Computed values

Task: estimate the r2SCAN+rVV10 result for wulfenite (PbMoO4) (I41/a).
Answer: formation energy from the elements -2.01 eV atom⁻¹
As measured, it has a formation enthalpy of -1051.9 kJ/mol (wulfenite, 298.15 K).